| Compound | Space group | Case | Method | Remark | Result |
|---|---|---|---|---|---|
| zinc-blende GaP | F-43m | W on Ga's site, net spin 1 μB at charge 0 and 0 μB at charge -1 | r2SCAN | such energies were too low in their lab check | vertical PL energy, conduction band electron captured by the defect at q = 0 0.56 eV; vertical photoionization energy for electron emission from charge state -1 0.72 eV; classical (Franck-Condon) emission energy for radiative hole capture at charge -1 1.13 eV; vertical optical ionization energy, hole to the valence band, initial charge state 0 1.28 eV |
| trivalent silicon defect bonded to three oxygen atoms near the interface of SiO2 on the polar faces of 4H-SiC | - | 4.6 Å into the amorphous SiO2 from interface 1, the Si face, (0001), of 4H-SiC against SiO2, total charge 0, reaction: Si-H + H′2 → Si-H′ + HH′ | HISS | one path at one site in one model; the same calculation in HSE06 missed its lab check | energy of the reaction's starting structure, taking the isolated uncharged passivated site plus H2 in vacuum as zero 0.03 eV; energy at the top of the reaction barrier, taking the isolated uncharged passivated site plus H2 in vacuum as zero 3.03 eV; E_final − [E(isolated neutral passivated site) + E(H2, gas)] 0.05 eV |
| gas-phase reaction cyclo[C(C(CH3)2)CHCHC(CH2)CHCH] → cyclo[C(C(CH2)(CH3))CHCHC(CH2)CHCH] + H | - | - | a collision-limit estimate on CCSD(T)//PBE0-D3(BJ) with Lindemann falloff | not checked against measurements | common logarithm of an upper bound to k in s⁻¹ at 300 °C, N2 bath gas at 100 Pa -9.4 |
| cyclic CH(SiI3)CHCHCHCH adsorbed on the Si-terminated TiSi(210) surface (lattice parameters b < c < a) | - | - | rev-vdW-DF2 | - | ΔZPE_ads -0.01 eV; Bader charge on the adsorbate (net) -0.82 e; adsorbate-induced work function change, one adsorbate per 0.97 nm² -0.23 eV; harmonic ν_max of the adsorbate 3137 1/cm |
| SrHfO3 (perovskite) | - | (001) film at 0% biaxial strain, space group Pnma, pseudocubic axes a ≤ b, single domain at 0 K and fixed strain | PBEsol | not checked against measurements | average total (electronic + ionic) dielectric constant 30.2; out-of-plane ε(0) 29.3; static κ along the a axis 29.1; εb(0) 32.0; static εr along c 29.3 |
| a (110) superlattice of perovskite SrTiO3 and SrHfO3 | - | 1 and 1 cation planes in turn, stress-free, space group P21 | DD-PBE0 on r2SCAN+rVV10 geometries | not checked against measurements | computed bandgap 4.75 eV |
| gaseous diethyltellurium (TeEt2) | - | Te atom (bonded to 2 C), isolated molecule | r2SCAN ΔSCF on r2SCAN+rVV10 geometries | its lab check passed, but lacked some of these elements; its calibration, in a metal, may not carry over | Te 3d5/2 core ionization energy (vacuum-level reference, calibrated using one measured peak) 579.30 eV |
| substitutional Mn–S vacancy complex, with Mn at the W site, in freestanding monolayer 2H-WS2 | - | - | HSE06 | such values missed their lab check | ε(1+/0) − Ev 0.24 eV; Ec − ε(1+/0) 2.12 eV; vacuum-aligned ε(+1/0) -5.87 eV; ε(0/1−) − Ev 1.51 eV; Ec − ε(0/1−) 0.86 eV; vacuum-aligned ε(0/-1) -4.61 eV |